| crystal | symmetry | case | theory | remark | result |
|---|---|---|---|---|---|
| baddeleyite (O₂Zr) | - | Tc(Zr) defect, overall spin moment 2 μB when the defect charge is -3, 1 μB when it is -4, metastable arrangement when it is -4 | DD-r2SCAN | one charge is never the lowest (negative U); the spin is unsure; the host also self-traps holes; such values missed their lab check | PL band width W(0 K) for hole capture by the -4 state 0.50 eV |
| rutile GeO2 | P42/mnm | Mo on Ge's site, net spin 2 μB at charge 0 and 3 μB at charge -1 | HSE06 | such values missed their lab check | PL band width W(0 K) for hole capture by the -1 state 0.63 eV |
| GaP | - | Ir(Ga) defect, overall spin moment 0 μB when the defect charge is 0, 1 μB when it is -1, metastable arrangement when it is -1 | HSE06 | the spin is unsure; such values missed their lab check | emission FWHM at 0 K for electron capture in charge state 0 0.14 eV; PL band width W(0 K) for hole capture by the -1 state 0.15 eV |
| InGaZnO4 | P2/m | Al on Zn's site next to a vacancy of In, with its cations ordered, on the In site with 6 O neighbours at a mean 2.19 Å, net spin 1 μB at charge -1 and 0 μB at charge -2 | DD-r2SCAN | such values missed their lab check | emission FWHM at 0 K for electron capture in charge state -1 0.52 eV; PL band width W(0 K) for hole capture by the -2 state 0.48 eV |
| monoclinic HfO2 | P21/c | W on Hf's site next to a vacancy of O, on the O site with 4 Hf neighbours at a mean 2.20 Å, net spin 1 μB at charge +1 and 2 μB at charge 0 | DD-r2SCAN | the host also self-traps holes; such values missed their lab check | PL band width W(0 K) for hole capture by the 0 state 0.49 eV |
| monoclinic Ga₂O₃ | - | S(O)–V(O), first O site 3-coordinate by Ga, mean 1.91 Å, second O site 3-coordinate by Ga, mean 1.91 Å, spin-only moments 1 μB (charge +1) and 0 μB (charge 0), charge 0 in a higher-lying local minimum | DD-r2SCAN | one charge is never the lowest (negative U); one vibration describes it poorly; the host also self-traps holes; such values missed their lab check | PL band width W(0 K) for hole capture by the 0 state 0.51 eV |
| rutile O₂Sn | P4₂/mnm | Ir(Sn) defect, total spin moment of 2 μB in the +1 charge state and 1 μB in the 0 charge state | HISS | such values missed their lab check | emission FWHM at 0 K for electron capture in charge state +1 0.52 eV; PL band width W(0 K) for hole capture by the 0 state 0.51 eV |
| bixbyite In₂O₃ | Ia3̄ | Te(O) defect, total spin moment of 1 μB in the +5 charge state and 0 μB in the +4 charge state | HISS | one charge is never the lowest (negative U); it has rearranged away from the named sites; an unsure charge correction; such values missed their lab check | emission FWHM at 0 K for electron capture in charge state +5 0.46 eV |
| GaN | - | Mg(Ga)–V(Ga), overall spin moment 2 μB when the defect charge is 0, 3 μB when it is -1, metastable arrangement when it is 0 | DD-r2SCAN | may be a broken-symmetry spin state; the spin is unsure; such values missed their lab check | PL band width W(0 K) for hole capture by the -1 state 0.40 eV |
| Si | - | C(Si)–Feᵢ, overall spin moment 3 μB when the defect charge is +1, 2 μB when it is 0, metastable arrangement when it is 0 | r2SCAN | the pair isn't bound at some charges; such values missed their lab check | emission FWHM at 0 K for electron capture in charge state +1 0.09 eV; PL band width W(0 K) for hole capture by the 0 state 0.13 eV |
| AsGa | - | O(As)–V(Ga), total spin moment of 1 μB in the -1 charge state and 0 μB in the -2 charge state | HISS | such values missed their lab check | emission FWHM at 0 K for electron capture in charge state -1 0.18 eV; PL band width W(0 K) for hole capture by the -2 state 0.09 eV |
| HfO₄Si | I4₁/amd | Ge(Hf) defect, total spin moment of 0 μB in the 0 charge state and 1 μB in the -1 charge state | HSE06 | one charge is never the lowest (negative U); such values missed their lab check | emission FWHM at 0 K for electron capture in charge state 0 0.69 eV; PL band width W(0 K) for hole capture by the -1 state 0.58 eV |
| BN | F4̄3m | Nᵢ defect, total spin moment of 2 μB in the +1 charge state and 1 μB in the 0 charge state | DD-r2SCAN | such values missed their lab check | emission FWHM at 0 K for electron capture in charge state +1 0.56 eV; PL band width W(0 K) for hole capture by the 0 state 0.65 eV |
| 4H-CSi | P6₃mc | Si(C)–Oᵢ, h configuration on the C sublattice, M(q = -1) = 1 μ_B, M(q = -2) = 0 μ_B | r2SCAN | one charge is never the lowest (negative U); such values missed their lab check | PL band width W(0 K) for hole capture by the -2 state 0.39 eV |
| hexagonal La₂O₃ | - | Co(La) defect, total spin moment of 5 μB in the +3 charge state and 6 μB in the +2 charge state | HISS | the same atoms are lower as another defect; may be a broken-symmetry spin state; the spin is unsure; such values missed their lab check | emission FWHM at 0 K for electron capture in charge state +3 0.48 eV |
| tetragonal O₃SrTi | I4/mcm | Mo(Ti) defect, total spin moment of 0 μB in the +2 charge state and 1 μB in the +1 charge state | HISS | depends on the cell's size; may include a distortion of the host itself; such values missed their lab check | PL band width W(0 K) for hole capture by the +1 state 0.61 eV |
| sapphire (Al₂O₃) | - | Y(Al)–V(O), overall spin moment 0 μB when the defect charge is +2, 1 μB when it is +1, metastable arrangement when it is +2 | r2SCAN | such values missed their lab check | emission FWHM at 0 K for electron capture in charge state +2 0.72 eV; PL band width W(0 K) for hole capture by the +1 state 0.72 eV |
| low quartz (O₂Si) | - | Al(Si)–C(Si), total spin moment of 2 μB in the +1 charge state and 1 μB in the 0 charge state | HISS | such values missed their lab check | emission FWHM at 0 K for electron capture in charge state +1 0.78 eV |
| zinc-blende SZn | - | Pb(Zn) defect, total spin moment of 1 μB in the +1 charge state and 0 μB in the 0 charge state | HSE06 | such values missed their lab check | emission FWHM at 0 K for electron capture in charge state +1 0.30 eV; PL band width W(0 K) for hole capture by the 0 state 0.26 eV |
| C-type O₃Y₂ | - | Bi(Y) defect, at the Y site with 6 O neighbors (average distance 2.28 Å), spin moment 1 μB in the +1 charge state and 0 μB in the 0 charge state | r2SCAN | one charge is never the lowest (negative U); such values missed their lab check | emission FWHM at 0 K for electron capture in charge state +1 0.58 eV |
| MgO | - | Au(Mg) defect, total spin moment of 1 μB in the 0 charge state and 0 μB in the -1 charge state | HSE06 | such values missed their lab check | emission FWHM at 0 K for electron capture in charge state 0 0.73 eV; PL band width W(0 K) for hole capture by the -1 state 0.67 eV |
| OZn | - | Sb(Zn) defect, total spin moment of 1 μB in the +2 charge state and 0 μB in the +1 charge state | HSE06 | one charge is never the lowest (negative U); such values missed their lab check | emission FWHM at 0 K for electron capture in charge state +2 0.32 eV |
| AlN | - | Hf(Al)–V(N), total spin moment of 1 μB in the +1 charge state and 2 μB in the 0 charge state | r2SCAN | such values missed their lab check | emission FWHM at 0 K for electron capture in charge state +1 0.50 eV; PL band width W(0 K) for hole capture by the 0 state 0.47 eV |
| HfO₄Zr | Pc | F(O)–Hᵢ, O position, neighbour shell 1 Hf + 2 Zr averaging 2.11 Å, spin moment 0 μB at q = +2, 1 μB at q = +1 | DD-r2SCAN | one charge is never the lowest (negative U); the pair isn't bound at some charges; the host also self-traps holes; such values missed their lab check | PL band width W(0 K) for hole capture by the +1 state 0.57 eV |